## Rb2MgZn2Sn2S8 (C2)
DFT-r2SCAN results
shear modulus: 21 GPa
Young's modulus: 54 GPa